{"compound": "PdTl₆", "space_group": "P4/mmm, No. 123", "method": "HSE06 hybrid DFT", "formation energy [eV per atom]": -0.1}
{"compound": "CuNi₄Se₈", "space_group": "F-43m, No. 216", "method": "optB88-vdW", "remark": "doubtful: it includes the strain energy of another functional's geometry", "formation energy [eV per atom]": -0.1}
{"compound": "Cl₆Na₃Sc", "space_group": "R-3, No. 148", "method": "PET-OMAD-S+D3(BJ) (machine-learned potential)", "formation energy [eV per atom]": -2.1}
{"compound": "S₃SbSc₄", "space_group": "Pmm2, No. 25", "method": "MACE-MPA-0 (machine-learned potential)", "formation energy [eV per atom]": -1.5}
{"compound": "Ag₃CuF₈", "space_group": "R-3m, No. 166", "method": "PBEsol+D3(BJ)", "remark": "doubtful: it includes the strain energy of another functional's geometry", "formation energy [eV per atom]": -1.1}
{"compound": "LiUFe4P4", "space_group": "Cmmm", "method": "PET-OMat-S (machine-learned potential)", "formation energy [eV per atom]": -0.7}
{"compound": "C3F3BrN2S3", "space_group": "P21/m", "method": "HSE06+D3(BJ)", "formation energy [eV per atom]": -0.4}
{"compound": "HgZn3Se3Te", "space_group": "P3m1", "method": "PET-OMat-S (machine-learned potential)", "formation energy [eV per atom]": -0.5}
{"compound": "CaPdSn₄", "space_group": "Cmcm, No. 63", "method": "DFT (PBEsol)", "formation energy [eV per atom]": -0.5}
{"compound": "CdCo2AsP", "space_group": "I4mm", "method": "HSE06 hybrid DFT", "remark": "doubtful", "formation energy [eV per atom]": -0.1}
{"compound": "TaW3Se6Te2", "space_group": "P-6m2", "method": "rev-vdW-DF2", "formation energy [eV per atom]": -0.4}
{"compound": "S₈SnVW₂", "space_group": "Imm2, No. 44", "method": "r2SCAN meta-GGA", "remark": "doubtful: it includes the strain energy of another functional's geometry", "formation energy [eV per atom]": -0.6}